When RbLi2SbI6 (space group R-3) is calculated with r²SCAN+rVV10, the distance to the next valence band is 0.34 eV.
We ran r²SCAN+rVV10 on C30H48O (space group P1) and found that its distance to the next valence band is 0.07 eV.
We ran r2SCAN meta-GGA on Rb3NdTm2O6 (space group C2/m) and found that its distance to the next valence band is 0.00 eV.
We ran r2SCAN meta-GGA on YTaNi2Sn2 (space group Pmn2_1) and found that its distance to the next valence band is 0.01 eV.
When KNaSiF6 (potassium sodium hexafluorosilicate) (space group Pnma) is calculated with r2SCAN meta-GGA, the distance to the next valence band is 0.00 eV.
When PbSnH2Cl8 (space group C2/m) is calculated with r²SCAN+rVV10, the distance to the next valence band is 0.08 eV.
When Cs2Ti2S9 (space group R3) is calculated with r²SCAN+rVV10, the distance to the next valence band is 0.09 eV.
We ran r2SCAN meta-GGA on Al3RhS6 (space group R-3) and found that its distance to the next valence band is 0.05 eV.